First-principles data

Q: What does PBEsol ΔSCF on r2SCAN+rVV10 geometries give for an F atom (in F2S, which has no bond to the surface; bonded to S; one of 2 alike) of reacted SF4 (split into F2S (with no bond to the surface) and 2 × F (on Si)) on Si(100)-(2×1), with one Cl on each dimer atom (coverage 0.85 per nm²) (remark: its lab check passed, but had no case like this; other products may be lower; less sure, as electrons probably drifted into a level that the hole pulls down)?
A: The F 1s binding energy (referenced to the vacuum level of the adsorbate-free surface, calibrated to one measured line) is 691.90 eV.